First-principles data

WNi₈ (I4/mmm, #139), under uniaxial strain of +2.4% in the [100] direction, other dimensions fixed / MEAM (force field) / energy relative to the unstrained cell: 7.244 meV/atom / uniaxial stress, positive in tension: 8.157 GPa
Ga₂InPAs₂ (P3m1, #156), (0001) in-plane biaxial strain of -3% / PET-OMAD-S (machine-learned potential) / energy relative to the unstrained cell: 19.01 meV/atom / mean in-plane stress, positive in tension: -4.464 GPa
LaFCl₂ (P6₃/mmc, #194), (0001) in-plane biaxial strain of -1.6% / rev-vdW-DF2 / energy relative to the unstrained cell: 6.190 meV/atom / mean in-plane stress, positive in tension: -2.631 GPa
In₃AlP₂Sb₂ (P3m1, #156), (101̄0) in-plane biaxial strain of +0.5% / DFT-r2SCAN / energy relative to the unstrained cell: 0.406 meV/atom / mean in-plane stress, positive in tension: 0.496 GPa
orthorhombic TaNi₃, under uniaxial strain of +1% in the [100] direction / EAM (force field) / energy relative to the unstrained cell: 0.910 meV/atom / uniaxial stress, positive in tension: 2.462 GPa
HgZn₃S₃Te (R3m, #160), (0001) in-plane biaxial strain of +0.8% / PET-MAD-S 1.6 (machine-learned potential) / energy relative to the unstrained cell: 0.899 meV/atom / mean in-plane stress, positive in tension: 0.781 GPa
Sr₄NbSb₃O₁₄ (Cm, #8), (001) in-plane biaxial strain of +2% / DFT-r2SCAN / energy relative to the unstrained cell: 9.049 meV/atom / mean in-plane stress, positive in tension: 5.286 GPa
Bi4Te4SeS (P2/m), -2.25% uniaxial strain along [010], other dimensions held / GFN1-xTB (tight binding) (remark: doubtful: it relaxed to a cell whose proportions differ from the given one's by over 8%) / energy relative to the unstrained cell: 4.930 meV/atom / uniaxial stress, positive in tension: -2.623 GPa
Bi₂Se₃ (P31c, #159), under biaxial strain of +2% in the (101̄0) plane, other dimensions fixed / PET-MAD-S 1.6 (machine-learned potential) / energy relative to the unstrained cell: 3.558 meV/atom / mean in-plane stress, positive in tension: 0.830 GPa
Pb2SeS (P4/mmm), +1.5% biaxial strain in the (001) plane / TPSS / energy relative to the unstrained cell: 5.326 meV/atom / mean in-plane stress, positive in tension: 1.946 GPa
In₆WO₁₂ (R3̄, #148), under biaxial strain of +1.5% in the (112̄0) plane, other dimensions fixed / DFT-PBEsol (remark: doubtful: two programs disagree under PBEsol) / energy relative to the unstrained cell: 5.761 meV/atom
TiWO₅ (Pmc2₁, #26), under uniaxial strain of +1.5% in the [100] direction, other dimensions fixed / DFT-PBEsol / energy relative to the unstrained cell: 1.458 meV/atom / uniaxial stress, positive in tension: 2.327 GPa
Cs₂LiVI₆ (P3̄m1, #164), under uniaxial strain of +3% in the [0001] direction, other dimensions fixed / SevenNet-0 (machine-learned potential) / energy relative to the unstrained cell: 2.531 meV/atom / uniaxial stress, positive in tension: 0.656 GPa
Fe₆GaGe (P4/mmm, #123), under biaxial strain of +3% in the (001) plane, other dimensions fixed / DFT-PBEsol / energy relative to the unstrained cell: 26.01 meV/atom / mean in-plane stress, positive in tension: 11.09 GPa
Ba₂HfTaO₆ (P4/mmm, #123), under biaxial strain of +2% in the (110) plane, other dimensions fixed / DFT-r2SCAN (remark: doubtful) / energy relative to the unstrained cell: 14.01 meV/atom
KReBr₆ (R3̄, #148), under biaxial strain of -3% in the (0001) plane, other dimensions fixed / PET-OMat-S (machine-learned potential) / energy relative to the unstrained cell: 4.122 meV/atom / mean in-plane stress, positive in tension: -0.689 GPa
Fe₃PtNi₂ (Cmmm, #65), applied [001]–[100] shear of +3.6% / SevenNet-l3i5 (machine-learned potential) / energy relative to the unstrained cell: 3.371 meV/atom / shear stress: 2.449 GPa
In₂Ga₂BAs₅ (Cm, #8), under uniaxial strain of +2% in the [100] direction / MACE-MPA-0 (machine-learned potential) / energy relative to the unstrained cell: 2.626 meV/atom / uniaxial stress, positive in tension: 1.753 GPa
HgGeSe (Pmn21), +3.6% biaxial strain in the (001) plane / DFT (LDA) (remark: doubtful) / energy relative to the unstrained cell: 14.52 meV/atom
wurtzite GaP, applied [11̄00]–[0001] shear of +1.5% / GFN1-xTB (tight binding) / energy relative to the unstrained cell: 0.504 meV/atom / shear stress: 0.484 GPa
rock-salt SnSe (Fm-3m), +2.25% biaxial strain in the (111) plane, other dimensions held / DFT-r2SCAN / energy relative to the unstrained cell: 8.868 meV/atom / mean in-plane stress, positive in tension: 2.470 GPa
CaNaAuGeS₄ (C2, #5), (010) in-plane biaxial strain of -3% / MACE-MPA-0 (machine-learned potential) / energy relative to the unstrained cell: 9.524 meV/atom / mean in-plane stress, positive in tension: -2.183 GPa
AuCuO (P2₁/m, #11), under biaxial strain of +1% in the (100) plane, other dimensions fixed / DFT-PBEsol (remark: doubtful: two programs disagree under PBEsol) / energy relative to the unstrained cell: 1.914 meV/atom
Cs₃RbOI₂ (Immm, #71), (001) in-plane biaxial strain of +1% / DFT-r2SCAN / energy relative to the unstrained cell: 0.626 meV/atom / mean in-plane stress, positive in tension: 0.251 GPa
Ba2Pd6GaAs (R-3m), -1.5% uniaxial strain along [0001], other dimensions held / DFT-r2SCAN / energy relative to the unstrained cell: 1.800 meV/atom / uniaxial stress, positive in tension: -1.738 GPa
Be₂Zn₃S₃Te₂ (R3m, #160), applied [0001]–[11̄00] shear of +1.8% / PET-OMat-S+D3(BJ) (machine-learned potential) / energy relative to the unstrained cell: 0.538 meV/atom / shear stress: 0.465 GPa
Rb3CoH6 (Fm-3m), +2.4% biaxial strain in the (111) plane / SevenNet-l3i5 (machine-learned potential) / energy relative to the unstrained cell: 2.687 meV/atom / mean in-plane stress, positive in tension: 1.048 GPa
LaAlS₃ (R3̄c, #167), under uniaxial strain of -1.5% in the [11̄00] direction / DFT-PBEsol / energy relative to the unstrained cell: 0.832 meV/atom / uniaxial stress, positive in tension: -0.973 GPa
Zr₈MnNi (C2/m, #12), under uniaxial strain of -0.75% in the [010] direction / PET-OMat-S (machine-learned potential) / energy relative to the unstrained cell: 0.378 meV/atom / uniaxial stress, positive in tension: -0.786 GPa
MnFe₃Ni₈ (Fmmm, #69), applied [001]–[010] shear of +3% / MEAM (force field) / energy relative to the unstrained cell: 2.894 meV/atom / shear stress: 2.722 GPa
Fe₂Pd₃Pt₂Ni (Amm2, #38), under uniaxial strain of -4.5% in the [010] direction / MACE-MPA-0 (machine-learned potential) / energy relative to the unstrained cell: 25.19 meV/atom / uniaxial stress, positive in tension: -13.69 GPa
SnPb₇Se₄Te₄ (Pm, #6), (010) in-plane biaxial strain of -1.6% / r2SCAN+rVV10 / energy relative to the unstrained cell: 4.500 meV/atom / mean in-plane stress, positive in tension: -1.482 GPa